1. TiAlN2 (space group I41/amd), Fe migration by the vacancy mechanism, an ordered alloy, on N's site, paired with a vacancy of N: PBEsol on r2SCAN geometries (remark: not checked against measurements) E_b(solute–vacancy), with E_b > 0 for attraction 0.92 eV
2. hexagonal zirconium diboride (space group P6/mmm), manganese diffusion via vacancies, Zr-site substitutional–vacancy pair, vacancy also on the Zr site: r2SCAN meta-GGA (remark: not checked against measurements; may not be converged with the cell's size) E_b(solute–vacancy), with E_b > 0 for attraction -0.15 eV
3. RhSi (space group Pnma), Al migration by the vacancy mechanism, on Si's site, paired with a vacancy of Si, axes b < a < c: PBEsol on r2SCAN geometries (remark: not checked against measurements) E_b(solute–vacancy), with E_b > 0 for attraction 0.04 eV
4. cubic TiRu (space group Pm-3m), iron diffusion via vacancies, Ti-site substitutional–vacancy pair, vacancy also on the Ti site: optB86b-vdW on r2SCAN geometries (remark: not checked against measurements) E_b(solute–vacancy), with E_b > 0 for attraction -0.18 eV
5. cubic ruthenium monosilicide (space group Pm-3m), yttrium diffusion via vacancies, Si-site substitutional–vacancy pair, vacancy also on the Si site: r2SCAN meta-GGA (remark: not checked against measurements) E_b(solute–vacancy), with E_b > 0 for attraction -0.08 eV
6. trigonal ditantalum nitride (space group P-31m), chromium diffusion via vacancies, Ta-site substitutional–vacancy pair, vacancy also on the Ta site: optB86b-vdW on r2SCAN geometries (remark: not checked against measurements) E_b(solute–vacancy), with E_b > 0 for attraction 0.34 eV
7. hexagonal vanadium aluminum carbide (space group P6₃/mmc), antimony diffusion via vacancies, Al-site substitutional–vacancy pair, vacancy also on the Al site: RPBE on r2SCAN geometries (remark: not checked against measurements) E_b(solute–vacancy), with E_b > 0 for attraction 0.51 eV
8. cubic hafnium carbide (space group Fm-3m), sodium diffusion via vacancies, Hf-site substitutional–vacancy pair, vacancy also on the Hf site: PBEsol on r2SCAN geometries (remark: not checked against measurements) E_b(solute–vacancy), with E_b > 0 for attraction 3.15 eV
9. cubic AlIr (space group Pm-3m), scandium diffusion via vacancies, Al-site substitutional–vacancy pair, vacancy also on the Al site: r2SCAN meta-GGA (remark: not checked against measurements; the ideal crystal is unstable in this method) E_b(solute–vacancy), with E_b > 0 for attraction 0.02 eV
10. cubic rhodium aluminide (space group Pm-3m), zinc diffusion via vacancies, Al-site substitutional–vacancy pair, vacancy also on the Al site: r2SCAN meta-GGA (remark: not checked against measurements) E_b(solute–vacancy), with E_b > 0 for attraction -0.08 eV
11. cubic AlSc (space group Pm-3m), potassium diffusion via vacancies, Al-site substitutional–vacancy pair, vacancy also on the Al site: RPBE on r2SCAN geometries (remark: not checked against measurements; a lower resting form in this method isn't counted) E_b(solute–vacancy), with E_b > 0 for attraction 0.40 eV
12. hexagonal titanium diboride (space group P6/mmm), calcium diffusion via vacancies, Ti-site substitutional–vacancy pair, vacancy also on the Ti site: PBEsol on r2SCAN geometries (remark: not checked against measurements; may not be converged with the cell's size) E_b(solute–vacancy), with E_b > 0 for attraction -0.27 eV
13. cubic nickel disilicide (space group Fm-3m), tungsten diffusion via vacancies, Ni-site substitutional–vacancy pair, vacancy also on the Ni site: optB86b-vdW on r2SCAN geometries (remark: not checked against measurements) E_b(solute–vacancy), with E_b > 0 for attraction 0.18 eV